orthorhombic Sc2SiS (space group Cmcm, No. 63), As incorporated on the Si sublattice, 1 out of 8
functional: r2SCAN meta-GGA
substitution energy: -0.42 eV

β-bismuth niobate, Be incorporated on the Bi sublattice (6-fold site), 1 out of 4
functional: MACE-MPA-0+D3(BJ) (machine-learned potential)
substitution energy: -0.63 eV

zinc-blende magnesium selenide (space group F-43m, No. 216), Nb incorporated on the Mg sublattice, 1 out of 27
functional: r2SCAN+rVV10
remark: doubtful: it includes the strain energy of another functional's geometry
substitution energy: 3.96 eV

monoclinic Ba6Ag5Ga (space group C2/m, No. 12), In incorporated on the Ag sublattice (site 3 of 3), 1 out of 10
functional: PET-OMAD-S (machine-learned potential)
substitution energy: -0.45 eV

La3CuSiS7 (space group P63), In substituting for Si, 1 in 4
functional: SG4
substitution energy: 2.02 eV

hexagonal Li2NbVSe4 (space group P-6m2, No. 187), Na incorporated on the Li sublattice, 1 out of 8
functional: PBEsol+D3(BJ)-ATM
substitution energy: 0.65 eV

tetragonal SrCa2Ga2 (space group P4/mbm, No. 127), La incorporated on the Sr sublattice, 1 out of 6
functional: MS1
remark: doubtful: it includes the strain energy of another functional's geometry
substitution energy: -0.07 eV

eulytine (bismuth orthosilicate), Zr incorporated on the Bi sublattice, 1 out of 8
functional: r2SCAN meta-GGA
substitution energy: -3.53 eV